First-principles data

At the DFT-r2SCAN level, ordered Ge<sub>0.5</sub>Sn<sub>0.5</sub>O<sub>2</sub> in No. 9 shows a lowest ω<sub>opt</sub>(Γ) (< 0 if imaginary) of 19.10 1/cm, an average electronic part of the relative permittivity of 2.726 and a directionally averaged long-wavelength refractive index of 1.651. According to Stillinger-Weber (force field), ordered Hg<sub>0.5</sub>Zn<sub>0.5</sub>Se<sub>0.75</sub>Te<sub>0.25</sub> in No. 8 has a lowest ω<sub>opt</sub>(Γ) (< 0 if imaginary) of 54.11 1/cm. According to DFT-r2SCAN, BiLi<sub>2</sub>RbBr<sub>3</sub>Cl<sub>3</sub> in No. 1 ((100) in-plane biaxial strain of -1%) has a lowest ω<sub>opt</sub>(Γ) (< 0 if imaginary) of 37.87 1/cm, an average electronic part of the relative permittivity of 2.953 and a directionally averaged long-wavelength refractive index of 1.718. According to DFT-PBEsol, ordered Ga<sub>0.5</sub>Al<sub>0.5</sub>N in No. 160 ((0001) in-plane biaxial strain of -1%) has a lowest ω<sub>opt</sub>(Γ) (< 0 if imaginary) of 174.2 1/cm, a mean phonon thermal conductivity κ<sub>ph</sub> at a temperature of 300 K of 156.8 W/m-K, an in-plane (⊥ c) lattice thermal conductivity at 300 K of 177.4 W/m-K, a lattice thermal conductivity in the c direction at 300 K of 115.4 W/m-K and an average κ<sub>L</sub> at 300 K (isotopically pure) of 172.4 W/m-K.